Computed values

C10H8N2 (P21/c) (under uniaxial strain of +1% in the [001] direction) was studied in rSCAN (remark: doubtful), where its directionally averaged hole effective mass (harmonic mean) equals 4.467 m_e. BaCa3O4 (Cmmm) was studied in PBEsol (remark: doubtful), where its directionally averaged hole effective mass (harmonic mean) equals 0.922 m_e. NiPtF6 (R-3) was studied in PBEsol, where its directionally averaged hole effective mass (harmonic mean) equals 4.453 m_e, its shear modulus (VRH average) equals 31.08 GPa, its Hill-averaged Young's modulus equals 76.26 GPa, its highest spin magnetic moment among all atomic sites equals 1.610 μB, its Poisson's ratio (Voigt–Reuss–Hill average) equals 0.227 and its polycrystalline longitudinal elastic wave velocity vl equals 3.706 km s⁻¹. LaFCl2 (R3m) (at 8 gigapascals) was studied in rev-vdW-DF2, where its directionally averaged hole effective mass (harmonic mean) equals 0.866 m_e. C10H4Br2N4S4 (P21/c) (at 2 gigapascals) was studied in LDA, where its directionally averaged hole effective mass (harmonic mean) equals 1.029 m_e. Al6Te2Se3S (P3m1) was studied in rev-vdW-DF2, where its directionally averaged hole effective mass (harmonic mean) equals 0.345 m_e. Within PBEsol, NiZrO3 (R-3) (remark: doubtful) is found to have a directionally averaged hole effective mass (harmonic mean) of 5.757 m_e. Ba3PbO5 (P-43m) was studied in OFR2 (remark: doubtful), where its directionally averaged hole effective mass (harmonic mean) equals 1.165 m_e.